Computed values

| Formula | Space group | System | Functional | Remark | Result |
|---|---|---|---|---|---|
| amorphous InGaZnO4 quenched at 3 K/ps | - | O atom (of a hydroxyl; neighbours Zn at 1.93 Å (which has 4 O), Zn at 2.04 Å (4 O), In at 2.23 Å (6 O); H at 0.999 Å; 1.0 Å from the defect) at interstitial H (charge -1; as a hydroxyl; nearest metals Ga at 2.3 Å, Zn at 2.5 Å, Zn at 2.6 Å, In at 3.0 Å and Zn at 3.1 Å) | HSE06 ΔSCF on r2SCAN geometries | a learned potential made the glass; it may ionize in a larger cell; metals trap two of the electrons, and in HSE06 such forms are almost never as stable as charge +1; without the cell's charged background, about 0.2 eV higher per unit of positive charge | O 1s binding energy relative to the average for oxygen in the defect-free film 0.74 eV |
| alpha-quartz SiO2 | P3221 | Ge on Si's site next to a vacancy of O, charge +2, atom: O with 3 Si at 1.77 to 1.82 Å, 1.8 Å from the defect | HSE06 ΔSCF on r2SCAN geometries | such values missed their lab check; an unsure alignment | E_B(O 1s) − E_B(O 1s, perfect crystal) 3.55 eV |